| crystal | space group | case | method | result |
|---|---|---|---|---|
| As2CrMn | Pmc21, No. 26 | (010) surface, 18.2 Å slab | PBEsol | N(E) within ~0.2 eV of EF 0.645 states/eV per atom; spin polarization near EF -6.53 % |
| GeSb2Se4 | - | sheet | PBEsol | unit-cell edge length a 3.948 Å; z_max − z_min of the atomic positions 10.29 Å |
| CdPb4STe4 | Cm, No. 8 | neutral cadmium-on-lead antisite defect (Cd_Pb) (site 1 of 4), 30 atoms per supercell | HSE06@PBE | theoretical largest eigenvalue gap in the neighborhood of the Fermi level 0.890 eV; theoretical energy separation between the highest filled and lowest empty states 0.890 eV |
| HfCd | - | (110) film, about 9 Å thick ({100} on the underlying cubic axes), with Ga for the outermost Cd | PBE | theoretical band-gap energy 0.00 eV |